{"compound": "glassy silicon zirconium oxynitride (Si₀.₇₈Zr₀.₂₂O₀.₇₀₆N₀.₈₆₃)", "method": "r2SCAN", "remark": "a learned potential made the glass", "dielectric constant κ (static)": 9.39}